Calculated properties

compound & system & method & remark & per-cell infrared absorption intensity for light polarized normal to the surface [km/mol] \\
\hline
α-cristobalite SiO$_{2}$(101) slab bearing 4.9 single silanols (≡Si-OH) per square nanometer of surface & band of the Si-O stretch of OH bonded to Hf and Si (mixed with the motion of the slab's own bonds; one mode per cell) at the reacting site after the step Hf-O-H* + SiH3(NiPr2) → Hf-O-SiH3* + HNiPr2 (earlier: HfCl4 binds at O-H and loses Cl as HCl, then H2O replaces the grafted group's Cl with OH, releasing HCl (three times)), in-plane cell area of 1.6 nm² & GGA-PBEsol & not checked against measurements; the product may have lower forms & 56 \\
silicon (001) (clean, 2x1 reconstruction) & band of the wag of SiH2 bonded to Si (mixed with the wag of H bonded to two Si; one mode per cell) at the reacting site after the step Si2H6(g) → Si2H5* + H* (at the two atoms of one dimer (bare Si and bare Si)), in-plane cell area of 2.4 nm² & rev-vdW-DF2 & not checked against measurements; the product may have lower forms & 20 \\
clean AlAs(110) & band of the bend of AsH bonded to Al and C (mixed with the skeletal bend at C bonded to As and three C; the lower in wavenumber of 2 such; one mode per cell) at the reacting site after the step AsH2C(CH3)3(g) → AsHC(CH3)3* + H* (at two bonded surface atoms (bare Al and bare As)), in-plane cell area of 1.4 nm² & r2SCAN+rVV10 & not checked against measurements; the product may have lower forms & 1.2 \\
β-Si$_{3}$N$_{4}$(0001) with 6.0 NH$_{2}$/nm² and 6.0 NH/nm² & band of the bend of NH bonded to two Si (mixed with the wag of NH2 bonded to Si; the lower in wavenumber of 2 such; 9 modes per cell), in-plane cell area of 1.5 nm² & GGA-PBEsol & not checked against measurements & 55 \\
surface-hydroxylated α-Al$_{2}$O$_{3}$(0001) with bridge-bonded OH at an areal density of 15.3 nm⁻² & band of the scissor of SiH2 bonded to Cl and O (mixed with the wag of SiH2 bonded to Cl and O; one mode per cell) at the reacting site after the step O-H* + SiH2Cl2 → O-SiH2Cl* + HCl, in-plane cell area of 1.4 nm² & GGA-PBEsol & not checked against measurements; the product may have lower forms & 80 \\
OH-covered monoclinic HfO$_{2}$($\bar{1}$11) (2.3 terminal OH nm⁻², 2.3 bridging OH nm⁻²) & band of the O-H stretch of hydrogen-bonded OH bonded to two Hf (the higher in wavenumber of 2 such; one mode per cell) at the reacting site after the step O-H* + MoO2Cl2 → O-MoO2Cl* + HCl, in-plane cell area of 1.3 nm² & GGA-PBEsol & not checked against measurements; the product may have lower forms & 27 \\
otherwise H-terminated Ge(110) & band of the umbrella of CH3 bonded to Si (one mode per cell) at the reacting site after the step SiH3CH3(g) → SiH2CH3* + H* (at two bonded surface atoms (bare Ge and bare Ge)), in-plane cell area of 1.4 nm² & r2SCAN+rVV10 & not checked against measurements; this method's intensities are noisy on Si and Ge, and weak ones by twofold or more; the product may have lower forms & 4.5 \\